DFT results

(11-20) trigonal Cu2Pt surface (P-3m1), 6.7 Å thick; BLYP (remark: doubtful: it includes the strain energy of another functional's geometry); surface formation energy 1.15 J m⁻²
eta carbide (Fe2C), (001) facet, 4.2 Å thick; DFT (PBE) (remark: doubtful: it includes the strain energy of another functional's geometry); surface formation energy 2.68 J m⁻²
(110) tetragonal AuPtTi2 surface (P4/mmm), 4.0 Å thick; WC (remark: doubtful: it includes the strain energy of another functional's geometry); surface formation energy 2.17 J m⁻²
Li3Ag (Fm-3m), (110) surface, 4.5 Å film; PBE+D4 (remark: doubtful: it includes the strain energy of another functional's geometry); surface formation energy 0.65 J m⁻²
(100) monoclinic Cd2Pb3Te5 surface (C2/m), 6.4 Å thick; DFT (PBEsol); surface formation energy 0.48 J m⁻²
(110) B2 MnRh surface, 16.9 Å thick; PET-OMat-S (machine-learned potential); surface formation energy 1.94 J m⁻²
(10-11) alpha-elemental bismuth surface, 7.4 Å thick; SevenNet-0 (machine-learned potential); surface formation energy 0.17 J m⁻²; vs measured: Bi (phase not stated): mean surface energy = 0.55 J/m² (523 K, approximate value)
(110) orthorhombic BaFe2S3 surface (Cmcm), 19.8 Å thick; DFT (PBEsol) (remark: doubtful); surface formation energy 0.41 J m⁻²